DFT results

[optB88-vdW] NaK2I3 in P-3m1: formation energy = -1.75 eV per atom
[RS-DDH] YScF6 in Fm-3m, constrained to the YGaF6 lattice: calculated E_g (direct) = 12.59 eV
[GFN1-xTB (tight binding)] In2Ga2N3As in Pmm2, biaxially strained by +2.4% in the (010) plane (remark: without LO-TO splitting): highest phonon wavenumber at q = 0 (without LO–TO splitting) = 425 1/cm
[GGA-PBEsol] Zr2NbMo5 in C2/m: density of states within about 0.2 eV of the Fermi energy = 0.879 states/eV per atom, Voigt–Reuss–Hill shear modulus = 64.93 GPa, Young's modulus E in the Hill approximation = 176.2 GPa, Poisson's ratio (Hill) = 0.357, polycrystalline longitudinal elastic wave velocity v_l = 5.580 km/s, speed of sound (shear waves, polycrystal) = 2.631 km/s
[GGA-PBEsol] CaScZn4 in F-43m: bulk resistivity at room temperature = 19.3 μΩ-cm
[GGA-PBEsol] Ta10MoW in C2/m, +1.5% biaxial strain in the (001) plane, other dimensions held: calculated band gap E_g = 0.00 eV
[N12] Y2AuCu in P4/mmm: density of states within about 0.2 eV of the Fermi energy = 0.607 states/eV per atom, mean Fermi velocity ⟨v_F⟩ = 5.222 10⁵ m/s
[r²SCAN] Hf4RhZn in P4/mmm, biaxially strained by +3% in the (001) plane: out-of-plane strain ε_⊥ for the (001) orientation = -3.295 %